Simulation summary

compound	case	functional	remark	result
α-quartz SiO<sub>2</sub>(0001), fully dehydroxylated, Si–O–Si bridged	etch step (*O)3SiF + HF(g) + NH3(g) → (*O)2SiF2 + *OH + NH3(g) (HF breaking the Si-O back bond, with NH3 as the proton's relay; once the site has reacted with 1 HF), simulation cell of 1.44 nm²	r²SCAN+rVV10	one edge is a state of the slab's back	calculated gap of the thin slab with its surface states (before the step) 6.24 eV; calculated gap of the thin slab with its surface states (after the step, with any gaseous product gone) 5.95 eV
bare β-Si3N4(10-10)	etch step *NH + HBr(g) → Br (on 1 Si) + *NH-H (HBr splitting its H-Br bond; once the site has reacted with 1 HBr), 1.32 nm² cell	HSE06-D3(BJ)//r²SCAN+rVV10	other bonds change too	calculated gap of the thin slab with its surface states (at the transition state) 2.88 eV